DFT results

r2SCAN gives Gd3AgGa5 intermetallic [P-62m] a highest magnetic moment on any atom of 7.19 μ_B, a magnetisation μ0M of 0.00 T, a spin polarization ratio at the Fermi energy (absolute value) of 0.0 % and an energy of the lowest non-ferromagnetic order relative to the ferromagnetic state of -1 meV per magnetic atom.